First-principles data

formula; case; functional; result
[VF(OH)(H₂O)₄]+ in water; octahedral structure, 2S + 1 = 3; B3LYP-D4/C-PCM with no outer waters; "length of the O–H bond to the most positive H atom 0.972 Å; ZPE correction 299.0 kJ mol⁻¹; coordination number of V 6"
[La(C₅H₇O₂)(H₂O)₇]2+ (solvent: water); "tricapped trigonal prismatic, singlet, ligand bound by 2 carbonyl O; ligand, in any protonation state: acetylacetonate"; B3LYP-D4/C-PCM with no outer waters; "length of the O–H bond to the most positive H atom 0.970 Å; ZPE correction 722.2 kJ mol⁻¹; coordination number of La 9"
aqueous [CeF(OH)(H2O)6]²⁺; square antiprismatic, singlet; B3LYP-D4/C-PCM with no outer waters; "length of the O–H bond to the most positive H atom 0.971 Å; ZPE correction 410.3 kJ mol⁻¹; coordination number of Ce 8"
[TeO(H₃SiO₄)(OH)₄]− in water; "octahedral, singlet, ligand bound by 1 O, protonated at O ×3; ligand, in any protonation state: silicate"; B3LYP-D4/C-PCM with no outer waters; "length of the O–H bond to the most positive H atom 0.969 Å; ZPE correction 271.1 kJ mol⁻¹; coordination number of Te 6"